DFT results

DFT-HSE06 predicts that monoclinic ordered In0.5Al0.5P0.5Sb0.5 (P2_1/m, No. 11) has a near-Fermi-level density of states (DOS, window half-width ≈ 0.2 eV) of 0.219 states/eV per atom.
r2SCAN-L gives PbSnHgSe3 (Imm2) a near-Fermi-level density of states (DOS, window half-width ≈ 0.2 eV) of 0.193 states/eV per atom.
r2SCAN+rVV10 gives monoclinic molybdenum ditelluride (C2/m, No. 12) a near-Fermi-level density of states (DOS, window half-width ≈ 0.2 eV) of 0.242 states/eV per atom, a Hill-averaged shear modulus G_H of 19.20 GPa, a Young's modulus (Voigt–Reuss–Hill average) of 49.37 GPa and a Hill-averaged Poisson ratio of 0.286.
DFT-PBEsol gives monoclinic ordered Hf2.5Zr0.5S (C2, No. 5) a near-Fermi-level density of states (DOS, window half-width ≈ 0.2 eV) of 0.629 states/eV per atom.
AM05 gives monoclinic intermetallic InNi3Sn3 (Cm, No. 8) a near-Fermi-level density of states (DOS, window half-width ≈ 0.2 eV) of 0.477 states/eV per atom.
DFT-r2SCAN predicts that GaBiSe2Te (P3m1) has a near-Fermi-level density of states (DOS, window half-width ≈ 0.2 eV) of 0.055 states/eV per atom.
optB88-vdW gives rhombohedral Pd3SeS5 (R3, No. 146) (+1% (0001) biaxial strain) a near-Fermi-level density of states (DOS, window half-width ≈ 0.2 eV) of 0.349 states/eV per atom.
DFT-r2SCAN predicts that BaSrNi2Zn2Ge4 (C222) (at 12 GPa) has a near-Fermi-level density of states (DOS, window half-width ≈ 0.2 eV) of 0.437 states/eV per atom.
DFT-r2SCAN predicts that orthorhombic intermetallic NbCu2Al6 (Fmmm, No. 69) has a near-Fermi-level density of states (DOS, window half-width ≈ 0.2 eV) of 0.343 states/eV per atom.
WC gives hexagonal palladium silicide (P-62m, No. 189) a near-Fermi-level density of states (DOS, window half-width ≈ 0.2 eV) of 0.212 states/eV per atom.
OFR2 predicts that cubic ReFe2Si (rhenium iron silicide) (Fm-3m, No. 225) has a near-Fermi-level density of states (DOS, window half-width ≈ 0.2 eV) of 0.663 states/eV per atom, a mean carrier speed at the Fermi energy of 3.044 10⁵ m/s, a near-E_F spin polarization of 74.15 % and a max. atomic spin moment m_s of 1.250 μB.
DFT-HSE06 predicts that monoclinic TaPtGe (tantalum platinum germanide) (P2_1/m, No. 11) has a near-Fermi-level density of states (DOS, window half-width ≈ 0.2 eV) of 0.276 states/eV per atom, a Hill-averaged shear modulus G_H of 82.95 GPa, a Young's modulus (Voigt–Reuss–Hill average) of 218.8 GPa, a Hill-averaged Poisson ratio of 0.319, a v_L (polycrystal) of 4.493 km/s and a speed of sound (shear waves, polycrystal) of 2.317 km/s.
DFT-PBEsol predicts that Pt2In (Fm-3m) (at 15 GPa) has a near-Fermi-level density of states (DOS, window half-width ≈ 0.2 eV) of 0.295 states/eV per atom, a mean carrier speed at the Fermi energy of 9.426 10⁵ m/s and an enthalpy relative to the P63/mmc phase of 475.7 meV/atom.
DFT-r2SCAN predicts that tetragonal intermetallic Sr2CoPd3Al4 (P-4m2, No. 115) (fixed Sr2CoPd3Ga4 cell) (remark: doubtful: it relaxed to a cell whose proportions differ from the given one's by over 8%) has a near-Fermi-level density of states (DOS, window half-width ≈ 0.2 eV) of 0.466 states/eV per atom, a near-E_F spin polarization of 5.55 % and a max. atomic spin moment m_s of 1.489 μB.
DFT-r2SCAN gives Hf6RhPb2 (P-62m) (+1% uniaxial strain along [0001]) a near-Fermi-level density of states (DOS, window half-width ≈ 0.2 eV) of 0.731 states/eV per atom and a longitudinal stress in uniaxial tension (+) or compression (−) of 0.865 GPa.
AM05 gives tetragonal La2BiAs (lanthanum bismuth arsenide) (P4/mmm, No. 123) (external pressure of 2 GPa) a near-Fermi-level density of states (DOS, window half-width ≈ 0.2 eV) of 0.124 states/eV per atom.